Computed values

When titanium vacancy in amorphous TiB$_2$ (sample mean, one value per site) is calculated with DFT-r2SCAN (remark: not checked against measurements; a learned potential made the glass; sites were chosen for an easy hop of the host's atom), the vacancy migration barrier via a neighboring Ti atom is 1.72 eV. When titanium vacancy in amorphous Ti$_{38}$B$_{25}$N$_{37}$ (sample mean, one value per site) is calculated with RPBE on r2SCAN geometries (remark: not checked against measurements; a learned potential made the glass; sites were chosen for an easy hop of the host's atom), the vacancy migration barrier via a neighboring Ti atom is 1.16 eV.